Crystal, Space group, System, Functional, Bulk modulus B [GPa], experiment
Cd4ZnHgSe2Te4, "P3m1, no. 156", -, PET-OMAD-S (machine-learned potential), 44, -
V, "Im-3m, no. 229", -, rev-vdW-DF2, 191, bulk modulus 158 GPa
Li2SbNbO6, "R-3, no. 148", -, MACE-MPA-0+D3(BJ) (machine-learned potential), 142, -
Hg6SSe4Te, "P3m1, no. 156", cell parameters taken from Cd6SSe4Te, DFT (PBE), 48, -
LiPdCu, Imma, -, SevenNet-0 (machine-learned potential), 101, -
InGa2SbAs2, "P3m1, no. 156", -, DFT-LDA, 62, -
MnFe2Ni3, "P2/m, no. 10", -, MEAM (force field), 172, -
CuZn6O7, R3m, -, MACE-MPA-0 (machine-learned potential), 127, -